DFT results

Q: What does r²SCAN+rVV10 give for an unsupported 6-cation-layer ZrO<sub>2</sub> (-111) slab cleaved from the monoclinic P21/c phase (2 H<sub>2</sub>O on each face, 2 Gd_Zr + 1 V_O per 44 Å² cell, dopants mid-film) (remark: not checked against measurements; sensitive to the arrangement of H; the k-mesh can miss a band edge; 4f levels left out)?
A: The ionisation energy (face with the higher vacuum level) is 6.66 eV, the ionisation energy (face with the lower vacuum level) is 6.18 eV, the electron affinity (face with the higher vacuum level) is 2.78 eV, the electron affinity (face with the lower vacuum level) is 2.30 eV and the calculated band gap (counting any surface states) is 3.88 eV.

Q: What does r2SCAN give for an O atom (bonded to 2 In and 1 Zn; 2.81 Å from the defect) at an O vacancy with one H 2.8 Å away (charge -1; as H on metal; the missing O was bonded to 3 In; the metals nearest to the vacant site are In at 1.9 Å, In at 2.0 Å, In at 2.5 Å, In at 3.1 Å and In at 3.2 Å) in a-In–Ga–Zn–O with cation ratio In:Ga:Zn = 4:2:3 (remark: not checked against measurements; a learned potential made the glass; metals trap two of the electrons, and in HSE06 such forms are almost never as stable as charge +1; without the cell's charged background, about 0.2 eV higher per unit of positive charge; with the core hole its sign may differ)?
A: The initial-state O 1s binding-energy shift (relative to its element's mean in the defect-free film) is -0.21 eV and the initial-state O 1s binding-energy shift (relative to the same atom without the defect) is 0.12 eV.

Q: What does HISS give for near-interface Mg_Hf in an a-HfO<sub>2</sub>/a-SiO<sub>2</sub> stack (a-SiO<sub>2</sub> side, 0.2 Å from interface 2, site with 7 O nearest neighbors) (remark: one site in one model; a metastable level in HSE06; includes a wider rearrangement of the stack; involves a charge at which the stack's own anions bond to each other; not converged with the cell's size; the same calculation in HSE06 missed its lab check)?
A: The transition level above valence band of amorphous HfO2 (0/-1) is 2.64 eV.

Task: estimate the HISS result for the complex formed by O-site C and an O vacancy (C<sub>O</sub>–V<sub>O</sub>) in β-gallium sesquioxide [C2/m] (at O sites with 4 Ga neighbors (average 2.01 Å) and 3 Ga neighbors (average 1.87 Å), spin moment 0 μB in the +2 charge state and 1 μB in the +1 charge state, with the +1 charge state in a metastable structure) (remark: one charge is never the lowest (negative U); one vibration describes it poorly; the host also self-traps holes; from an extrapolated curve; such barriers missed their lab check, and real ones can be far lower).
Answer: Marcus capture barrier (hole capture at charge +1) 0.52 eV

Task: estimate the r2SCAN result for a single additional Al atom in ruthenium monoaluminide [Pm-3m] (Ru-site kick-out, with the displaced Ru kept in the cell) (remark: may depend on the cell's size).
Answer: relaxation volume (216-site supercell) 26.4 Å³, distance from the defect atom to the nearest Ru atom 2.23 Å and Bader charge of the Al defect atom 1.64 e

Q: What does RPBE on r²SCAN+rVV10 geometries give for single Cs atom on freestanding 1T-TiS<sub>2</sub> monolayer with two S vacancies at nearest sites on opposite faces (remark: not checked against measurements; the empty opening is metastable; assumes that the spin changes freely)?
A: The barrier to pass through the sheet from where it lands is 3.36 eV.

Q: What does r²SCAN+rVV10 give for monoclinic ZrO<sub>2</sub> of space group P21/c doped with Sc at a 3.12% cation-site fraction and H at a 1.56% anion-site fraction (zero external stress, random alloy modelled by one Zr<sub>31</sub>ScO<sub>63</sub>H SQS)?
A: The monoclinic angle is 99.3 degrees and the volume per cation site is 35.02 Å³.

Q: What does LAK ΔSCF on r²SCAN geometries give for an N atom (bonded to 6 Ti at 2.10 to 2.12 Å; 3.0 Å from the defect's centre; 2.1 Å into the electrode from the electrode's other outer plane) at O on N's site (4.2 Å into the electrode from the electrode's outer plane) in a stack of a-Al<sub>2</sub>O<sub>3</sub> between two TiN(001) contacts (remark: atoms' shifts narrowly missed their lab check; one small model of the interface; the stack has a lower, rebuilt form)?
A: The core-level N 1s binding-energy shift (relative to the same atom without the defect) is 0.10 eV.

Q: What does LAK on r²SCAN geometries give for a Ga atom (bonded to 4 O; 3.14 Å from the defect) at interstitial H (charge -1; as a hydroxyl; nearest metals Zn at 2.3 Å, Ga at 2.5 Å, Ga at 3.1 Å, Zn at 3.4 Å and Ga at 3.4 Å) in amorphous ternary oxide containing gallium and zinc in a mole ratio of 2 to 1 (remark: such values missed their lab check; a learned potential made the glass; metals trap two of the electrons)?
A: The quadrupole coupling C_Q of ⁷¹Ga is -18.7 MHz.

Task: estimate the harmonic transition-state theory on optB88-vdW//rev-vdW-DF2 result for the dissociation of adsorbed HI into adsorbed H and I on Ru(0001) with 9.8 preadsorbed CO per nm² (surface cell area 1.02 nm²) (remark: the same calculation in rev-vdW-DF2 missed its lab check on clean surfaces' barriers; any barrier to entering the layer is left out; the saddle is mainly another motion than the bond's breaking).
Answer: log10 of the reaction probability per collision from the gas (300 °C, if the layer doesn't block it) 0.0

Task: estimate the LAK with a full core hole on r²SCAN geometries result for an O atom (neighbours In at 2.05 Å (which has 4 O), In at 2.15 Å (5 O), In at 2.25 Å (5 O), In at 2.38 Å (6 O); 2.63 Å from the defect) at an O vacancy (charge +2; the missing O was bonded to 2 In and 2 Zn; nearest metals Zn at 2.3 Å, In at 2.4 Å, In at 2.4 Å, Zn at 2.7 Å and In at 3.8 Å) in amorphous ternary oxide containing indium and zinc in a mole ratio of 5 to 1 (remark: such values missed their lab check; a learned potential made the glass).
Answer: shift of the onset of the O K-edge absorption (relative to the same atom without the defect) -0.49 eV and shift of the centroid of the O K-edge absorption (relative to the same atom without the defect) -0.25 eV

Q: What does RPBE on rescaled r²SCAN geometries give for Cl diffusing interstitially in Ta<sub>2</sub>AlC [P6<sub>3</sub>/mmc] (remark: not checked against measurements)?
A: The migration barrier for diffusion in three dimensions (without zero-point energy) is 5.89 eV and the migration barrier for diffusion in three dimensions (with zero-point energy from r2SCAN) is 5.89 eV.